SnAt2, sheet, two layers, turned 180°, At over At by sX-LDA => computed lowest direct band-gap energy E<sub>dir</sub> 2.143 eV
Pb<sub>2</sub>Bi<sub>2</sub>S<sub>5</sub>, two-dimensional crystal, bilayer, 0° twist, S over deeper-lying S by DFT-HSE06 => computed lowest direct band-gap energy E<sub>dir</sub> 1.348 eV
PbAt<sub>2</sub>, two-dimensional crystal by HSE12 => computed lowest direct band-gap energy E<sub>dir</sub> 3.342 eV
cadmium dibromide, two-dimensional crystal, bilayer, 180° twist, Br on top of Br by rev-vdW-DF2 => computed lowest direct band-gap energy E<sub>dir</sub> 2.960 eV
SnHgSe<sub>2</sub>, two-dimensional crystal, bilayer, 180° twist, Se on top of Sn by HISS => computed lowest direct band-gap energy E<sub>dir</sub> 0.255 eV
boron monoselenide, two-dimensional crystal, bilayer, 180° twist, Se above a hollow site by mBEEF => computed lowest direct band-gap energy E<sub>dir</sub> 3.527 eV
VSe<sub>2</sub>H, two-dimensional crystal, bilayer, 0° twist, Se atop Se by DFT (LDA) => computed lowest direct band-gap energy E<sub>dir</sub> 1.702 eV
Te2As2S, sheet, two layers, parallel, Te over Te by sX-LDA => computed lowest direct band-gap energy E<sub>dir</sub> 1.128 eV
InGaSe2, sheet, two layers, turned 180°, Se over a hollow by r2SCAN+D3(BJ) => computed lowest direct band-gap energy E<sub>dir</sub> 1.511 eV
lutetium oxide bromide, two-dimensional crystal by HISS+SOC => computed lowest direct band-gap energy E<sub>dir</sub> 5.611 eV
CaMgSbI, two-dimensional crystal, bilayer, 180° twist, I on top of Ca by r2SCAN+D3(BJ) => computed lowest direct band-gap energy E<sub>dir</sub> 2.623 eV
Mg2Ga2S5, sheet by HISS => computed lowest direct band-gap energy E<sub>dir</sub> 3.083 eV
Te<sub>2</sub>Se, two-dimensional crystal by HSE12s => computed lowest direct band-gap energy E<sub>dir</sub> 1.444 eV
GaAlSeS, sheet, two layers, parallel, Se over Se by PBEsol+D3(BJ) => computed lowest direct band-gap energy E<sub>dir</sub> 2.069 eV
Sb2SSe2, sheet, two layers, turned 180°, Se over Se by r2SCAN+D3(BJ) => computed lowest direct band-gap energy E<sub>dir</sub> 0.727 eV
WSTe, two-dimensional crystal, parallel bilayer, S-on-W stacking by DFT-PBEsol (remark: doubtful: the gap is so narrow that the bands may be crossed or inverted) => computed lowest direct band-gap energy E<sub>dir</sub> 0.472 eV
ordered Sn<sub>0.5</sub>Ge<sub>0.5</sub>Te, two-dimensional crystal by mTASK => computed lowest direct band-gap energy E<sub>dir</sub> 1.687 eV
NbS<sub>2</sub>H, two-dimensional crystal, bilayer, 180° twist, S on top of S by r2SCAN+D3(BJ) => computed lowest direct band-gap energy E<sub>dir</sub> 2.747 eV
Po3Bi2, sheet, two layers, parallel, Po over a deeper Po by HSE06+D3 => computed lowest direct band-gap energy E<sub>dir</sub> 0.571 eV, binding energy per unit area between the two layers 0.342 J/m^2
scandium sesquiselenide, two-dimensional crystal by r2SCAN+D3(BJ) => computed lowest direct band-gap energy E<sub>dir</sub> 2.295 eV
LaFI2, sheet, two layers, turned 180°, I over La by DFT-r2SCAN => computed lowest direct band-gap energy E<sub>dir</sub> 3.114 eV
silicon(IV) sulfide, two-dimensional crystal by MS1 => computed lowest direct band-gap energy E<sub>dir</sub> 2.666 eV
GeP, sheet by HSE06+D3 => computed lowest direct band-gap energy E<sub>dir</sub> 3.012 eV
Ga2TeSe, sheet, two layers, turned 180°, Se over Ga by PBEsol+D3(BJ) => computed lowest direct band-gap energy E<sub>dir</sub> 0.997 eV
silicon monophosphide, two-dimensional crystal, bilayer, 0° twist, P atop P by rVV10 => computed lowest direct band-gap energy E<sub>dir</sub> 1.990 eV
ZrSeHI, two-dimensional crystal by HSE06+D3 => computed lowest direct band-gap energy E<sub>dir</sub> 2.659 eV
GeSb2Se4, sheet by MS2 => computed lowest direct band-gap energy E<sub>dir</sub> 0.461 eV
Po2Bi2S, sheet, two layers, parallel, Po over S by PBEsol+D3 => computed lowest direct band-gap energy E<sub>dir</sub> 0.545 eV
HfSSe, two-dimensional crystal, parallel bilayer, Se-on-S stacking by GLLB-SC => computed lowest direct band-gap energy E<sub>dir</sub> 2.446 eV
MgSnSi<sub>2</sub>O<sub>6</sub>, two-dimensional crystal, parallel bilayer, Sn-on-Mg stacking by HSE06+D3 (remark: doubtful: two programs disagree under rev-vdW-DF2) => computed lowest direct band-gap energy E<sub>dir</sub> 2.579 eV
Sb2S2Te, sheet, two layers, parallel, S over Sb by DFT (LDA) => computed lowest direct band-gap energy E<sub>dir</sub> 1.009 eV
PbZnSeTe, sheet by HISS => computed lowest direct band-gap energy E<sub>dir</sub> 2.145 eV